{"compound": "hydroxylated α-cristobalite SiO2(101) (4.9 OH/nm², single silanols)", "system": "etch step (*O)3ZrF + HF(g) + H2O(g) → (*O)2ZrF2···*OH + H2O(g) (HF adding across the Zr-O back bond, with H2O as the proton's relay; Zr in place of the reacting Si atom), 1.63 nm² cell", "method": "rev-vdW-DF2//r²SCAN+rVV10", "remark": "r2SCAN+rVV10 missed its lab check on barriers; a better way to the gas may need less; a lower path may exist; no saddle was found", "effective activation energy Ea,eff (largest rise from any state to any subsequent state, desorption included) [eV]": 0.80}